Calculated properties

r²SCAN run on Y2MgSnC [P4/mmm] (remark: metallic, and in good metals electrons carry most of the heat) finished: bulk/shear modulus ratio = 1.20, longitudinal sound velocity v_L = 5.88 km/s, v_t = 3.69 km/s, Debye sound velocity v_D = 4.06 km/s, Debye temperature T_D = 435 K, theoretical minimum κ_L = 0.96 W/m·K
r²SCAN run on tetragonal NbNi2Al5 [I4/mmm] (remark: metallic, and in good metals electrons carry most of the heat) finished: bulk/shear modulus ratio = 1.52, longitudinal sound velocity v_L = 7.33 km/s, v_t = 4.34 km/s, Debye sound velocity v_D = 4.80 km/s, Debye temperature T_D = 596 K, theoretical minimum κ_L = 1.5 W/m·K
r2SCAN+rVV10 run on AgHBr [Fmmm] finished: density-of-states mass m_d* for holes = 4.5 m_e, effective valence band density of states (300 K) = 2.4e+20 per cm³, E(VB) − E(VB−1) = 0.00 eV
r2SCAN+rVV10 run on rhombohedral AgBi2SbS6 [R3] finished: C15 = 4.5 GPa
r2SCAN+rVV10 run on monoclinic Pd2TeSe3 [C2/m] finished: spectral extent of optical hyperbolicity = 0.00 eV, mean ε2 over 800–2500 nm (interband only, no Drude term) = 50
r²SCAN run on tetragonal AgSe3 [I4/mmm] finished: luminous transmittance of a 10 nm thick film = 42 %, mean ε2 over 800–2500 nm (interband only, no Drude term) = 43
r²SCAN run on orthorhombic BaCa2Pt [Cmcm] finished: shortest Ca–Pt bond length = 3.01 Å, shortest Ba–Pt bond length = 3.19 Å
r²SCAN run on orthorhombic NiIr5 [Cmmm] finished: mean ε2 over 800–2500 nm (interband only, no Drude term) = 103